DFT results

| formula | space group | method | average distance between Pb and its 5 nearest neighbours [Å] |
|---|---|---|---|
| Pb3As2O8 | C2 | PBEsol | 2.537 |